Computed values

Crystal & Symmetry & Theory & Lowest zone-centre optic mode frequency (negative when imaginary) [cm⁻¹] \\
\hline
PbSbTe$_3$ & P2$_1$/m, no. 11 & r2SCAN+rVV10 & 27.72 \\